When the (11-20) surface of IrCo3 (space group P-6m2) (5.2 Å film) is calculated with PBEsol, the work function is 4.84 eV.

We ran HSEsol on Ga2Ni4YLa (space group P-6m2, no. 187) and found that its density of states within about 0.4 eV of the Fermi level is 0.479 states/eV per atom.

We ran PBEsol on the (10-10) AlCoTi surface (space group P-62m, no. 189) (19.9 Å film) and found that its work function is 4.44 eV.

We ran PBEsol on the (11-20) RaO surface (space group P6_3/mmc, no. 194) (11.6 Å film) and found that its electron affinity is 0.98 eV.

When the (001) GaMg8 surface (space group I4/mmm, no. 139) (4.4 Å film) is calculated with WC, the work function is 2.87 eV.

We ran WC on selenium on the sulfur site in InSc2S4 (space group I4_1/amd, no. 141) (1 in 16) (remark: doubtful: it includes the strain energy of another functional's geometry) and found that its substitution energy is 0.46 eV.

We ran PBEsol on molybdenum on the iron site (next to 4 Fe and 4 Si) in Fe3Si (space group Fm-3m, no. 225) (8.33% Mo) and found that its lattice constant a is 5.585 Å, its mean distance from the doped site to its 8 nearest neighbours is 2.483 Å and its change in volume per atom is 3.088 %.

We ran HSE06 on vanadium on the molybdenum site in A15 PtMo3 (space group Pm-3n, no. 223) (1 in 24) and found that its density of states within about 0.4 eV of the Fermi level is 0.811 states/eV per atom.

We ran r²SCAN on Y3GaCu4O8 (space group C2/m) and found that its volume is 14.3 Å³/atom.

We ran r²SCAN+D3(BJ) on zinc on the boron site (next to 1 F and 3 O) in BiB2O4F (space group P3_2, no. 145) (1 in 6) and found that its net spin moment of the cell is 1 μB and its largest spin moment on one atom is 0.409 μB.

When the (001) CoNbGe surface (space group Pnma, no. 62) (14.2 Å film) is calculated with r²SCAN, the surface energy is 2.90 J/m2.

When Hf2ZrSe5S (space group Cm, no. 8) is calculated with rev-vdW-DF2, the energy of formation is -1.42 eV/atom.

When chlorine on the oxygen site in VOF2 (space group Pnn2, no. 34) (1 in 8) is calculated with optPBE-vdW, the net spin moment of the cell is 9 μB and the largest spin moment on one atom is 1.654 μB.

We ran HSE06 on Cd3Mg2Se2Te3 (space group Cm, no. 8) and found that its theoretical smallest direct gap is 1.929 eV.

When Au substituting for Cu in Ti2CuAl3 (space group P3m1) (1 in 4) is calculated with HSE06 (remark: doubtful: it includes the strain energy of another functional's geometry), the substitution energy is -0.87 eV.

When a neutral missing calcium atom in CuAgYCa (space group F-43m, no. 216) (32-atom cell, from the pure elements) is calculated with r²SCAN, the defect formation energy is 2.10 eV.

When the (110) Al7Ag3 surface (space group C2/m, no. 12) (8.7 Å film) is calculated with r²SCAN, the work function is 4.13 eV.

When a neutral cadmium-on-zinc antisite defect (site 2 of 2) in ZnCdMgSe3 (space group P3m1, no. 156) (48-atom cell, from the pure elements) is calculated with r²SCAN, the defect formation energy is 0.06 eV.

We ran r²SCAN+D3(BJ)-ATM on the (111) surface of Ca2RuH6 (space group Fm-3m) (8.2 Å film) and found that its electron affinity is 1.13 eV.

We ran HISS on the (110) Au4Ca5Ge surface (space group P4/mmm, no. 123) (5.0 Å film) (remark: doubtful) and found that its density of states within about 0.2 eV of the Fermi level is 0.411 states/eV per atom.

When the (010) surface of TaSn2 (space group Fddd) (9.8 Å film) is calculated with PBEsol, the theoretical band gap is 0.00 eV.

We ran SCAN+rVV10 on the (110) RhTiAs surface (space group F-43m, no. 216) (10.3 Å film) and found that its electron affinity is 4.17 eV.

We ran rVV10 on neutral interstitial lithium in TeBr4 (space group P-1, no. 2) (30-atom cell) and found that its net spin moment of the cell is 1 μB and its largest spin moment on one atom is 0.319 μB.

We ran PBEsol on Mo2Zr3 (space group I4/mmm, no. 139) (remark: doubtful: it relaxed to a cell whose proportions differ from the given one's by over 8%) and found that its volume is 18.9 Å³/atom.